DFT results

V2MoTe6 (C2/m), -2.25% uniaxial strain along [010], other dimensions held | r2SCAN+D3(BJ) | density of states within about 0.2 eV of the Fermi level 0.375 states/eV per atom | energy relative to the unstrained cell 5.017 meV/atom | uniaxial stress, positive in tension -2.808 GPa
Ta$_{3}$VMo$_{2}$ (#123) | HISS+SOC | density of states within about 0.2 eV of the Fermi level 0.747 states/eV per atom